| Formula | Symmetry | System | Method | Result | expt. |
|---|---|---|---|---|---|
| YSc₄N₅ | Immm | +1.5% biaxial strain in the (001) plane | DFT-LDA | theoretical band-gap energy 0.00 eV | - |
| Ge₃SiO₈ | P2 | - | HSE06@PBE | theoretical E_g^dir 3.902 eV | - |
| B3 BeSe | - | - | r²SCANh | theoretical E_g^dir 5.743 eV | smallest direct gap 5.5 eV (zincblende, direct gap at zone centre) |
| InGaS₂ | P3̄m1 | - | PBE+D3(BJ) | conduction-band effective mass 0.17 m0 | - |
| BiSb3Te6 | - | sheet | DFT (PBE) | ionization potential (IP) 5.12 eV | - |
| SnSiO₃ | - | freestanding sheet | HSE06@PBE | theoretical band-gap energy 4.70 eV | - |
| HfGeSi2O8 | Immm | - | r2SCAN meta-GGA | volume 9.4 A^3/atom | - |
| SnSi₅ | C2/m | - | PET-OMat-S (machine-learned potential) | Debye temperature from elastic constants 457.0 K | - |